zircon-type hafnium silicate, migration of the Cl interstitial, q = +1
functional: CCSD(T) embedded in RPA+
remark: The lowest form's or the saddle's largest moves, in the smaller cell and then in HSE06, add up to over 0.8 Å, so HSE06's value is less sure; this method missed its lab check
migration barrier (along [0 0 1]): 0.22 eV

CoFe₇(101) (P4/mmm, tetragonal), outermost layer 2 Fe, subsurface FeCo
functional: r2SCAN
work function: 3.87 eV

Ho₂InPd₂(110) (P4/mbm, tetragonal), outermost layer Ho, subsurface 2 In and, on the other side, outermost layer Pd, subsurface Ho₂Pd₂
functional: r2SCAN
mean surface energy: 1.35 J/m²
mean tensile surface stress averaged over directions: 1.1 N/m

beta-aluminum titanate (Cmcm, orthorhombic), F replacing O (F_O), 8f position, fractional coordinates 0, 0.04, 0.62, synthesis conditions most favouring the defect
functional: r²SCAN with HSE06 band edges
formation energy with Fermi level in mid gap: -0.91 eV

Hf₂S₆Te (C2/m, monoclinic), Hf vacancy (V_Hf), Δμ at the growth limit of lowest defect ΔH_f
functional: r²SCAN+rVV10 with HSE06 band edges
formation energy with Fermi level in mid gap: 1.33 eV

NdP₅(010) (P2₁/m, monoclinic), outermost layer a half-occupied layer of NdP, subsurface P, from the bulk band edges
functional: r2SCAN
remark: 4f levels left out
electron affinity: 4.33 eV

K2B12F12 (C2/c), (010) surface, ending in 2 F over half a plane of K and 2 F, from the bulk band edges
functional: r2SCAN
ionization potential: 6.24 eV

AsGe₃Te₄Y₈(101̄1) (R3̄m, rhombohedral), outermost layer 2 Y, subsurface GeAsTe₂
functional: r²SCAN+rVV10
work function: 2.16 eV

AgInSeS (Cc), (010) surface, ending in Ag over InSeS, from the bulk band edges
functional: r²SCAN+rVV10
ionization potential: 5.77 eV

theta-alumina, pair made of the Al vacancy and the O vacancy (V_Al–V_O)
functional: HSE06
remark: shallow levels aren't counted
highest stable charge: 2 e
lowest stable charge: -3 e

Bi₂Pb₃S₄Se₂ (R3̄m, rhombohedral)
functional: HSE06
theoretical layer band gap: 1.12 eV

BiCa₂O₆V (Cmc2₁, orthorhombic), F replacing O (F_O), 8b (0.15 0.5 0.75), allowed μ_i giving the lowest defect E_form
functional: r²SCAN with HSE06 band edges
remark: further charges may be stable
formation energy with Fermi level at valence band top (charge +1): -1.56 eV
formation energy with Fermi level at valence band top (charge 0): 1.41 eV